a-InGaZnO₄ cooled at a rate of 3 × 10¹² K/s, Zn atom (bonded to 4 O; 3.60 Å from the defect) at interstitial H (charge -1; as a hydroxyl; nearest metals Ga at 2.4 Å, Zn at 2.5 Å, Ga at 2.5 Å, Zn at 2.7 Å and Zn at 2.8 Å)
functional: r²SCAN
remark: not checked against measurements; a learned potential made the glass; it may ionize in a larger cell; metals trap two of the electrons, and in HSE06 such forms are almost never as stable as charge +1; includes a lasting rearrangement of the glass; without the cell's charged background, about 0.2 eV higher per unit of positive charge; with the core hole its sign may differ
initial-state chemical shift of the Zn 1s binding energy from its mean in the defect-free film: -0.26 eV
defect-induced initial-state shift in the Zn 1s binding energy of the same atom: -0.03 eV

polar orthorhombic Hf₀.₅Zr₀.₅O₂(001) thin film (space group Pca2_1) with silicon-terminated CoSi₂(001) top and bottom electrodes shorted together, 4 cation planes thick, ordered alloy, fluorite-type CoSi2 strained to fit the film, abrupt single-domain model, polarization counted from cubic fluorite, at the interface that the polarization points toward
functional: r²SCAN+rVV10
remark: not checked against measurements; the electrode is strained by up to 5.1%
interfacial separation (outermost film cations to first electrode plane): 2.31 angstrom
out-of-plane buckling of the electrode's atomic layer adjacent to the film: 0.07 angstrom
Bader charge summed over the near half of the electrode, per interface area: 1.60 e/nm²
mean O Bader charge (outermost O sites of the film): -1.49 e
signed distance from the film's outermost cation plane to its outermost oxygen atom (outward positive): 0.62 angstrom

fivefold site of GaF₃(011̄2), reaction Ga(OCH3)2* + F* → Ga vacancy + GaF(OCH3)2(g) at a top Ga atom (originally bonded to 5 F), 2.01 nm^2 surface supercell
functional: RPBE//r²SCAN+rVV10
remark: not checked against measurements; a state may be metastable
desorption energy of the volatile etch product: 2.05 eV

an isolated pair of neutral Ge and In atoms, lowest electronic state found, classical scattering by the repulsive part of the potential, In striking Ge at rest, by laboratory energy
functional: scalar-relativistic r²SCAN
remark: not checked against measurements; the basis may hold a barely bound electron too tightly
nuclear stopping cross section at 7743 eV: 3110 eV Å²